## ScIr–O-terminated diamond (001) interface
r²SCAN with HSE06 band edges results
remark: this method failed its lab check
φBn: 4.35 eV
φBp: 0.94 eV